DFT results

[r2SCAN on HSE06 geometries] zinc-blende gallium arsenide (F-43m), O–Si complex (O_As–Si_Ga), charge -1, spin 1/2, about Cs symmetry, nucleus: As with 4 Ga at 2.43 to 2.55 Å, 2.55 Å from the atom with the most spin, mean of 2 alike (remark: this charge is never the stable one; the isotropic part lacks core polarization; in a test radical the isotropic part was over 25% off the all-electron value): isotropic ⁷⁵As hyperfine coupling a = 71.6 MHz, axial ⁷⁵As hyperfine coupling b (A∥ = a + 2b) = 6.97 MHz